When the gas-phase dissociative electron attachment e⁻ + Si(OMe)3(dmp) → Si(OMe)3 + dmp⁻ (dmp: 3-dimethylaminopropyl) is calculated with r²SCAN-D4//ωB97X-D3(BJ) (remark: not checked against measurements), the thermochemical threshold energy at 0 K is 3.78 eV. When the gas-phase dissociative electron attachment e⁻ + Y(OH)(OEt)2 → Y(OEt)2⁻ + OH is calculated with ωB97M-V//ωB97X-D3(BJ) (remark: not checked against measurements), the thermochemical threshold energy at 0 K is 4.52 eV. When the gas-phase ion-pair formation e⁻ + CoCp(CO)(py) → CoCp(py)⁻ + CO⁺ + e⁻ (py: pyridine) is calculated with PBE0-D3(BJ)//ωB97X-D3(BJ) (remark: not checked against measurements; the double hybrid and the other functionals disagree; a ground state's spin is unsure), the thermochemical threshold energy at 0 K is 14.57 eV. When the gas-phase electron-impact dissociative ionization e + ZnCl(NC₄H₈) → Zn(NC₄H₈)⁺ + Cl + 2e (ligand: pyrrolidino) is calculated with CCSD(T)//ωB97X-D3(BJ) (remark: not checked against measurements), the thermochemical threshold energy at 0 K is 11.79 eV. We ran CCSD(T)//ωB97X-D3(BJ) on the gas-phase dissociative electron attachment e⁻ + IrCp(NH3) → Ir(NH3) + Cp⁻ (remark: not checked against measurements) and found that its thermochemical threshold energy at 0 K is 1.80 eV. When the gas-phase ion-pair formation e⁻ + MoCl2(PMe3) → MoCl(PMe3)⁺ + Cl⁻ + e⁻ is calculated with CCSD(T)//ωB97X-D3(BJ) (remark: not checked against measurements), the thermochemical threshold energy at 0 K is 7.04 eV. When the gas-phase electron-impact dissociative ionization e + TiF₄(CO) → TiF₃(CO)⁺ + F + 2e is calculated with CCSD(T)//ωB97X-D3(BJ) (remark: not checked against measurements), the thermochemical threshold energy at 0 K is 13.72 eV. We ran CCSD(T)//ωB97X-D3(BJ) on the gas-phase ion-pair formation e⁻ + Si(CH2SiMe3)F3 → Si(CH2SiMe3)F2⁺ (rearranged) + F⁻ + e⁻ (remark: not checked against measurements) and found that its thermochemical threshold energy at 0 K is 9.34 eV. When the gas-phase dissociative electron attachment e⁻ + TiCl4(NCMe) → TiCl3(NCMe)⁻ (rearranged) + Cl (NCMe: acetonitrile) is calculated with PBE0-D3(BJ)//ωB97X-D3(BJ) (remark: not checked against measurements), the thermochemical threshold energy at 0 K is 0.77 eV. We ran ωB97M-V//ωB97X-D3(BJ) on the gas-phase dissociative ionization e⁻ + Sc(NMe2)2(OH) → Sc(NMe2)2⁺ + OH + 2 e⁻ (remark: not checked against measurements) and found that its thermochemical threshold energy at 0 K is 10.86 eV. We ran ωB97M-V//ωB97X-D3(BJ) on the gas-phase dissociative ionization e⁻ + Mo(vtms)(CO)5 → Mo(vtms)(CO)4⁺ + CO + 2 e⁻ (vtms: vinyltrimethylsilane) (remark: not checked against measurements; far from the other functionals; a structure keeps a stray imaginary mode) and found that its thermochemical threshold energy at 0 K is 8.24 eV. We ran ωB97M-V//ωB97X-D3(BJ) on the gas-phase ion-pair formation e⁻ + Rh(iPr-amd)(C2H4) → Rh(iPr-amd)⁻ + C2H4⁺ + e⁻ (iPr-amd: N,N'-diisopropylacetamidinato) (remark: not checked against measurements; a ground state's spin is unsure) and found that its thermochemical threshold energy at 0 K is 11.76 eV.